Formula & Theory & Remark & Si_Ir–V_Ir pair migration barrier along [-111] [eV] & Si_Ir–V_Ir pair migration barrier along [1-45] [eV] & Silicon interstitial or interstitialcy migration barrier in the [-111] direction [eV] & Silicon interstitial or interstitialcy migration barrier in the [1-45] direction [eV] \\
\hline
intergranular diffusion of Si in fcc Ir along the (321)[-111] symmetric tilt CSL boundary (Σ7) & DFT-PBEsol & the same calculation in r2SCAN missed its lab check & 1.24 & 1.40 & 2.51 & 2.89 \\